isolated system of one neutral cobalt atom and one neutral osmium atom, lowest-energy state found, with respect to the isolated atoms; scalar-relativistic MP2 (remark: not checked against measurements; lacks spin-orbit coupling, which matters here); interaction energy ΔE_int at 1 Å 135.8 eV; interaction energy ΔE_int at 1.1 Å 78.78 eV; interaction energy ΔE_int at 1.2 Å 44.42 eV
BH2OH/Ru(0001) adsorption system; rev-vdW-DF2; d_min(B–Ru), adsorbate B to surface Ru 2.17 Å; d_min(H–Ru), adsorbate H to surface Ru 1.76 Å; d_min(O–Ru), adsorbate O to surface Ru 2.38 Å; B–H bond distance in the adsorbate 1.38 Å; B–O bond distance in the adsorbate 1.42 Å; O–H bond distance in the adsorbate 0.98 Å